compound & symmetry & system & theory & calculated electronic band gap [eV] \\
\hline
orthorhombic HfMoZrCN$_2$ & Cmcm & - & rSCAN & 0.0 \\
tetragonal LiAg$_4$F$_5$ & I4/m & - & r²SCANh & 1.4 \\
monoclinic AgAuCl$_4$ & C2/c & +2% biaxial strain in the (001) plane, other dimensions held & SOGGA11-X & 3.9 \\
hexagonal Ti$_6$SeO$_5$ & P-62m & -1% biaxial strain in the (10-10) plane & r²SCAN+rVV10 & 0.0 \\
orthorhombic Ti$_3$MoSi$_2$ & Fmm2 & - & PBEsol+DMFT & 0.0 \\
trigonal Cu$_2$Al$_3$ & P-3m1 & - & PBEsol+SOC & 0.0 \\
monoclinic TaWMoP$_3$ & Cm & - & SCAN & 0.0 \\
Mo2CoB2 & Immm & +0.5% biaxial strain in the (001) plane & HISS & 0.0 \\
Pb3Sn3S4Se2 & P3m1 & +1% uniaxial strain along [0001] & vdW-DF3-opt2 & 0.3 \\
hexagonal Ti$_4$C$_2$GeZn & P-6m2 & on the lattice of Ti4C2GeSn & WC & 0.0 \\
tetragonal MoCu$_3$ & P4/mmm & - & hybrid DFT (HSE06) & 0.0 \\
tetragonal BaMgAl$_3$ & I-4m2 & - & HISS & 0.0 \\
TiMnCoSn & F-43m & +3% biaxial strain in the (001) plane, other dimensions held & hybrid DFT (HSE06) & 0.8 \\
TiW2C2 & Immm & on the lattice of TiV2C2 & r²SCAN+D3(BJ) & 0.0 \\
monoclinic CaGe$_2$O$_5$ & - & -3% uniaxial strain along [010] & mTASK & 4.8 \\
monoclinic La$_2$Zr$_2$O$_7$ & C2/m & - & RS-DDH & 6.4 \\